Computed values

DFT-HSE06 run on Pt2RhSc (space group P4/mmm) (remark: without LO-TO splitting) finished: highest-frequency Γ mode without LO–TO splitting = 244 cm⁻¹
revTPSS run on Ag7In (space group Fm-3m) finished: ΔHf = -0.04 eV per atom
SevenNet-0 (machine-learned potential) run on AuPd3 (space group I4/mmm), at p = 2 GPa finished: average volume per atom = 15.9 Å³ per atom
DFT (LDA) run on rock salt calcium selenide (space group Fm-3m) finished: isotropic shear modulus μ (Hill approximation) = 37.94 GPa, Young's modulus (Voigt–Reuss–Hill average) = 93.33 GPa, elastic modulus C11 = 133.5 GPa, elastic modulus C12 = 19.65 GPa, elastic modulus C44 = 28.75 GPa, highest zone-center phonon frequency of the computed cell = 210.0 cm⁻¹
r2SCAN+D3(BJ)-ATM run on Ca2CdSO6 (space group R-3) finished: ΔHf = -2.03 eV per atom
DFT (LDA) run on HfRu2Si2 (space group I4/mmm) finished: DOS within ~0.2 eV of EF = 0.364 states/eV per atom
DFT-PBEsol run on BeCd4Se2Te3 (space group Imm2) (remark: without LO-TO splitting) finished: highest-frequency Γ mode without LO–TO splitting = 434 cm⁻¹
DFT (LDA) run on IO2PbSb (space group I4mm) (remark: doubtful: it includes the strain energy of another functional's geometry) finished: ΔHf = -1.35 eV per atom
DFT-r2SCAN run on bixbyite gallium oxide, at p = 4.5 GPa finished: static relative permittivity = 11.7; vs experiment: Ga2O3 (β, monoclinic, C2/m) at ambient pressure: static permittivity 10
WC run on AgAlZr2 (space group Cmmm) finished: DOS within ~0.4 eV of EF = 0.773 states/eV per atom
DFT-r2SCAN run on K2NaO4Sb (space group I-4) (remark: doubtful) finished: reciprocal of the direction-averaged inverse hole effective mass = 7.725 m₀
DFT-r2SCAN run on B3P2Sb (space group Imm2) finished: lowest optical phonon frequency at Γ (imaginary shown as negative) = 184.4 cm⁻¹, lattice thermal conductivity at 300 K, averaged over x, y and z = 140.7 W/m·K, isotropic average of the lattice thermal conductivity tensor at 300 K in the absence of isotopic disorder = 156.5 W/m·K
SevenNet-0 (machine-learned potential) run on cesium tin fluoride (CsSnF3) (space group R3c) finished: ΔHf = -2.50 eV per atom
AM05 run on ordered Sb2Te0.5Se2.5 (space group Cm) (remark: doubtful: the gap is so narrow that the bands may be inverted) finished: effective mass of electrons = 1.16 m₀
LDA (VWN) run on AsCaRh (space group P-6m2) finished: DOS within ~0.2 eV of EF = 0.757 states/eV per atom, Fermi-surface average of vF = 4.505 10⁵ m/s
r2SCAN+D3(BJ) run on Y8Si5C (space group I-4) finished: DOS within ~0.4 eV of EF = 0.339 states/eV per atom